DFT results

Crystal  Symmetry  System  Theory  Remark  Electronic density of states near the Fermi level (within about 0.4 eV) [states/eV per atom]
NbWMo2Se8  Imm2  -0.75% biaxial strain in the (010) plane  PBE+D3(BJ)  doubtful  0.268